formula; symmetry; case; functional; remark; result; experiment
GeSiN₂O; Cc; ordered, space group Cc, 43% unlike pairs; PBE+D3; doubtful: it includes the strain energy of another functional's geometry; energy relative to the P21 ordering 10.54 meV per atom; -
RuMo; P4/mmm; lattice parameters set to NbRu values; GGA-PBEsol; -; "electronic DOS in a window of about ±0.2 eV centered on the Fermi energy 1.628 states/eV per atom; mean Fermi speed 3.914 10⁵ m/s"; -
Zn₂SeTe; P3m1; -; LDA; -; lowest zone-center optical phonon frequency (negative if imaginary) 39.77 cm^-1; -
In₂TeS; R3̄m; external pressure of 0.5 GPa; PET-OMat-S (machine-learned potential); -; mean atomic volume 26.7 Å³/atom; -
HfTaNbN3; Imm2; at 16 GPa; GGA-PBEsol; -; electronic DOS in a window of about ±0.2 eV centered on the Fermi energy 0.325 states/eV per atom; -
AuTi₃C; Pm3̄m; -; rSCAN; -; "electronic DOS in a window of about ±0.2 eV centered on the Fermi energy 0.437 states/eV per atom; Hill-averaged shear modulus G_H 122.0 GPa; Hill-averaged Young's modulus 299.8 GPa; C11 390.0 GPa; C12 81.28 GPa; C44 104.2 GPa"; -
hexagonal GaN; -; (112̄0) biaxial strain, ε = +1.2%; PBE0@PBE; -; calculated minimum direct energy gap 3.344 eV; unstrained GaN (2H, P63mc): band gap 3.39 eV (300 K)
Ti4ZnSnN2; P-6m2; +0.5% biaxial strain in the (0001) plane; LDA; -; "electronic DOS in a window of about ±0.2 eV centered on the Fermi energy 0.569 states/eV per atom; E_strained − E_unstrained 0.402 meV per atom; average in-plane normal stress (+ tensile, − compressive) 1.424 GPa"; -
HfZr4TiN6; Cm; -; GGA-PBEsol; -; electronic DOS in a window of about ±0.4 eV centered on the Fermi energy 0.296 states/eV per atom; -
SrHfSb2Te2; P4mm; -2.25% biaxial strain in the (100) plane; PET-OMAD-S+D3(BJ) (machine-learned potential); -; lowest zone-center optical phonon frequency (negative if imaginary) 59.53 cm^-1; -
GeBiSbTe₄; -; atomically thin sheet, -2% equibiaxial in-plane strain; HSE; -; calculated minimum direct energy gap 0.906 eV; -
MoSnS₄; P2₁/m; -; PBE+D3(BJ); -; "unit-cell parameter a 6.022 Å; lattice constant b 3.436 Å; length of lattice vector c 11.66 Å; density 4.780 g/cc; mean NN distance 2.478 Å; β (conventional cell) 99.14 deg"; -